Computed values

compound, symmetry, functional, average volume per atom [Å³/atom]
monoclinic Ca₂TiVO₆, "P2₁/c, no. 14", r2SCAN+U, 11.0
monoclinic FeRhO₂(SO₄), "Pm, no. 6", r2SCAN+U+rVV10, 10.7
Zr2GeO6, Pbcn, DFT (r2SCAN), 10.7
trigonal Cd₂Ti₄N₃, "P3̄m1, no. 164", DFT (r2SCAN), 12.7
rhombohedral BiRuO₅, "R3̄c, no. 167", r2SCAN+rVV10, 11.7
monoclinic Tl₄BaCu₃O₆, "C2/m, no. 12", r2SCAN+U+rVV10, 20.1
trigonal Pt₂TeSe₄, "P31m, no. 157", r2SCAN+rVV10, 22.4
monoclinic LaYTiO₅, "P2₁/c, no. 14", r2SCAN+rVV10, 12.0